First-principles data

1. bare (0001) face of ruthenium, (ethylcyclopentadienyl)(pyrrolyl)ruthenium adsorbed on a full inhibitor layer of butanethiol (bound by BuSH → C4H9S* + ½ H2; 5.7 per nm²), less one molecule per cell,, 1.57 nm² cell, gas at 10 Pa: transition-state theory on rev-vdW-DF2//r2SCAN+rVV10 (remark: not checked against measurements; with estimated vibrations) log10 of the equilibrium site occupancy (fraction of sites) by the intact molecule at 250 °C, neglecting reactions -9.4
2. N on O's site in amorphous In-Ga-Zn oxide (In:Ga:Zn = 10:1:1), charge +1, as N bonded to an O, with O bonded to In at 2.14 Å, In at 2.42 Å, In at 2.54 Å, In at 2.65 Å, and N bonded to In at 2.11 Å, In at 2.23 Å, In at 2.32 Å: DFT (r2SCAN) (remark: a learned potential made the glass) O–N bond length 1.533 Å, wavenumber of the highest harmonic normal mode of the defect in a frozen host 732 cm-1, net Bader charge of that oxygen atom -0.90 e, net Bader charge of that nitrogen atom -0.88 e
3. gas-phase dissociative electron attachment e⁻ + Mo(NMe2)2 → Mo(NMe2) + NMe2⁻: ωB97M-V//ωB97X-D3(BJ) (remark: not checked against measurements) thermochemical threshold Eth(0 K) 2.65 eV
4. a single Ag adatom on bare β-Mo2N(001): RPBE (remark: the same calculation in r2SCAN+rVV10 missed its lab check on barriers) Ed (hopping, easiest direction) 0.605 eV, hopping diffusion barrier along the second easiest direction 0.665 eV
5. am-InGaZnO4, O atom (bonded to 2 In and 1 Ga; 2.60 Å from the defect) at an O vacancy (charge +2; the missing O was bonded to 3 In and 1 Zn; nearest metals In at 2.1 Å, Zn at 2.2 Å, In at 2.4 Å, In at 2.9 Å and Ga at 3.0 Å): DFT (r2SCAN) (remark: such values missed their lab check; a learned potential made the glass) nuclear quadrupole coupling constant C_Q of ¹⁷O 6.20 MHz, EFG tensor asymmetry 0.13
6. CHCC adsorbed on Al/Ni-terminated NiAl(110): r2SCAN+rVV10//rev-vdW-DF2 (remark: the same calculation in rev-vdW-DF2 missed its lab check) formation energy relative to CH4(g) and H2(g) 5.41 eV
7. the gas-phase ion-pair formation e⁻ + SnMe3(SiH3) → SnMe3⁺ + SiH3⁻ + e⁻: PBE0-D3(BJ)//ωB97X-D3(BJ) (remark: not checked against measurements) thermochemical threshold Eth(0 K) 7.79 eV
8. amorphous In-Ga-Zn oxide (In:Ga:Zn = 4:2:3), O atom (bonded to 3 In; 2.77 Å from the defect) at an O vacancy (charge 0; the missing O was bonded to 2 In and 2 Ga; nearest metals Ga at 1.5 Å, Ga at 1.9 Å, In at 2.4 Å, In at 2.5 Å and Zn at 3.5 Å): HSE06 on r2SCAN geometries (remark: such values missed their lab check; a learned potential made the glass; it may ionize in a larger cell) nuclear quadrupole coupling constant C_Q of ¹⁷O 5.06 MHz